First-principles data

V_Ni^{0} (next to 4 Co, 2 Fe, 4 Ni and 2 Pd) in tetragonal FeCo2PdNi4 (P-4m2) (relative to the pure elements, supercell of 32 atoms) was studied in SevenNet-l3i5 (machine-learned potential), where its E_form equals 1.33 eV.